DFT results

| formula | space group | case | theory | result | observed |
|---|---|---|---|---|---|
| PdAu3 | C2/m | - | PBE | cell length a 9.565 angstrom; b-axis length 2.966 angstrom; lattice parameter c 9.907 angstrom; ρ<sub>calc</sub> 16.80 g/cm³; mean distance to the closest neighbouring atom 2.863 angstrom; cell angle beta (conventional cell) 101.1 degrees | - |
| CdI2-type SnSe<sub>2</sub> | - | sheet, layer count 3 | LDA | E<sub>vac</sub> − E<sub>CBM</sub> 5.59 eV | SnSe2 (P-3m1): electron affinity = 5.18 eV (n-type) |
| ordered HgS<sub>0.5</sub>Te<sub>0.5</sub> | R3m | phosphorus substitutional on sulfur (P<sub>S</sub>), 1 out of 7 | r2SCAN | electronic DOS in a window of about ±0.4 eV centered on the Fermi energy 0.215 states/eV per atom | - |
| LaBiO<sub>3</sub> | R3c | tin substitutional on bismuth (Sn<sub>Bi</sub>), 1 out of 6 | PBEsol | energy of substitution 0.31 eV | - |